Relaxed structures from a DFT study of a free-standing (0001) film of 8 cation layers cut from α (corundum, R-3c) Al2O3; indexed on a 4.8 × 4.8 × 13.0 Å cell, with 1 H2O taken up on each face per 20 Å² cell

They can include metastable forms, forms that only their symmetry keeps from distorting, and reference structures, such as a clean host or a free molecule. Many lattices were held, and may come from another functional. Learned potentials proposed many of the starting structures, and made any amorphous part.

A film (16 Al, 4 H and 26 O atoms), relaxed in r2SCAN+rVV10:
46
Lattice="4.7496 0 0 2.3748 4.1133 0 0 0 35" pbc="T T F"
H 3.042 3.899 6.995
O 4.731 0.154 7.551
H 1.528 2.158 9.019
Al 4.764 0.138 9.252
O 6.295 2.709 9.82
O 1.599 0.096 9.987
O 3.849 1.435 9.961
Al 4.661 2.765 10.822
Al 2.387 1.326 11.144
O 5.493 1.495 12.079
O 3.25 2.721 12.087
O 5.485 3.986 12.063
Al 0.005 0.001 12.919
Al 4.762 2.73 13.412
O 4.028 1.251 14.239
O 3.838 4.105 14.235
O 1.65 2.852 14.253
Al 2.38 1.364 15.077
Al 2.38 4.103 15.563
O 3.107 0.105 16.401
O 0.925 1.362 16.4
O 3.11 2.623 16.401
Al 4.756 2.734 17.241
Al 2.381 1.363 17.72
O 4.028 1.473 18.562
O 6.208 2.734 18.559
O 4.028 3.995 18.561
Al 2.381 4.103 19.399
Al 4.752 2.733 19.883
O 0.733 1.253 20.726
O 3.099 2.845 20.709
O 5.675 4.104 20.722
Al 2.386 1.366 21.549
Al 7.12 4.108 22.042
O 1.638 0.051 22.872
O 3.82 1.381 22.882
O 1.66 2.62 22.898
Al 4.788 2.719 23.814
Al 2.304 1.295 24.14
O 5.458 1.422 24.972
O 5.423 4.039 24.997
O 3.171 2.683 25.144
Al 4.629 0.071 25.706
H 3.657 2.403 25.939
O 4.748 0.169 27.402
H 6.526 3.842 28.005

A film (16 Al, 4 H and 26 O atoms), relaxed in r2SCAN+rVV10:
46
Lattice="4.7496 0 0 2.3748 4.1133 0 0 0 35" pbc="T T F"
H 4.597 0.678 7.008
O 6.995 4.017 7.568
H 2.107 0.244 9.037
Al 6.989 4.055 9.269
O 3.997 4.096 9.838
O 3.858 1.336 10.003
O 1.573 2.615 9.978
Al 4.766 2.653 10.839
Al 2.399 1.403 11.161
O 5.509 1.453 12.105
O 3.296 2.756 12.08
O 5.449 4.008 12.096
Al 4.737 0.002 12.935
Al 4.744 2.757 13.43
O 1.445 0.001 14.27
O 4.016 1.269 14.252
O 6.392 2.861 14.256
Al 2.369 1.376 15.095
Al 4.747 0.006 15.58
O 3.098 0.118 16.417
O 0.914 1.379 16.418
O 3.097 2.636 16.42
Al 4.745 2.749 17.26
Al 2.37 1.378 17.737
O 4.017 1.487 18.58
O 6.197 2.748 18.578
O 4.018 4.01 18.578
Al 4.745 0.004 19.417
Al 4.742 2.748 19.901
O 3.289 0.006 20.741
O 5.472 1.268 20.744
O 3.088 2.86 20.727
Al 2.375 1.381 21.567
Al 4.734 0.01 22.062
O 1.626 0.066 22.892
O 3.81 1.396 22.901
O 1.648 2.635 22.916
Al 4.777 2.735 23.836
Al 2.293 1.31 24.158
O 5.449 1.438 24.994
O 5.414 4.056 25.018
O 3.159 2.698 25.159
Al 4.619 0.085 25.728
H 3.626 2.408 25.96
O 4.584 0.06 27.429
H 0.492 0.464 27.992
